Simulation summary

Calculations on the (101) surface of BaCaPb (space group P4/nmm) (4.4 Å slab) with r²SCAN yield an E_vac − E_VBM of 2.46 eV. Calculations on the (11-20) surface of Ba₂AuP (space group R3m) (4.6 Å slab) with HSE06 yield an average nearest-neighbor distance of 3.031 Å, a film thickness measured between the outermost atomic centers of 2.055 Å and a minimum nearest-neighbour distance of 2.963 Å. With r²SCAN, we obtain for Na on the Rb site (NaRb) in RbH₃O₂ (space group Cmc2₁) (site fraction 1/6) a computed largest energy gap near the Fermi level of 4.930 eV and a computed energy of the lowest unoccupied state relative to the highest occupied state of 4.930 eV. With PBEsol, we obtain for the (010) surface of YAlN₂ (space group Pna2₁) (14.0 Å slab) an EA of 1.82 eV. With r²SCAN, we obtain for the (10-10) surface of Ca₃AuSn₃Ge₂ (space group P-62m) (13.0 Å slab) an electronic DOS in a window of about ±0.2 eV centered on the Fermi energy of 0.312 states/eV per atom. Calculations on the (110) surface of HfTa5Mo4 (space group P4/mmm) (9.1 Å film) with r2SCAN+rVV10 yield a computed bandgap of 0.00 eV. Calculations on the (001) surface of wolframite-type gallium orthotantalate (9.9 Å slab) with LDA (remark: doubtful: it includes the strain energy of another functional's geometry) yield a surface formation energy of 1.81 J/m^2. Calculations on neutral antisite In on the Y sublattice (InY) (site 3 of 4) in ordered Y₃Sc₀.₅In₀.₅N₄ (space group P2/m) (simulation box of 32 atoms) with CAM-B3LYP yield a computed largest energy gap near the Fermi level of 4.666 eV and a computed energy of the lowest unoccupied state relative to the highest occupied state of 4.666 eV. Calculations on the (001) surface of Ag₂TlAsS₄ (space group I222) (12.1 Å slab) with v2-sregTM yield an EA of 4.14 eV. Calculations on TiMo2CrC4 (space group Pmm2) with PBEsol yield an electronic DOS in a window of about ±0.4 eV centered on the Fermi energy of 0.580 states/eV per atom, a spin polarisation near the Fermi level of -1.69 % and a maximum local spin moment of 0.156 Bohr magnetons. Calculations on a neutral vacancy on the Zn sublattice (VZn) in Sr₂ZnGa₂ (space group C2/m) (30 atoms per supercell, pure elements as reference) with PET-OMAD-S (machine-learned potential) yield an E_form of 1.02 eV. Calculations on a neutral O interstitial (Oᵢ) in In₄Al₃P₇ (space group R3m) (42 atoms per supercell, pure elements as reference) with HSE06 (remark: doubtful: it includes the strain energy of another functional's geometry) yield an E_form of -2.40 eV. With PET-OMat-S (machine-learned potential), we obtain for La on the Ba site (LaBa) in Ba₂TiRuO₆ (space group I4/mmm) (site fraction 1/6) a substitution energy E_sub of -1.91 eV. With r²SCAN, we obtain for MgSc2Pt2 (space group P4/mbm) an electronic DOS in a window of about ±0.4 eV centered on the Fermi energy of 0.693 states/eV per atom. Calculations on the (100) surface of SrMgPd (space group Pnma) (15.0 Å slab) with mBEEF (remark: doubtful) yield an electronic DOS in a window of about ±0.2 eV centered on the Fermi energy of 0.481 states/eV per atom. With PBEsol, we obtain for Sn on the Ga site (SnGa) in BaAu₂GaGe (space group Cmme) (site fraction 1/6) a substitution energy E_sub of -0.05 eV.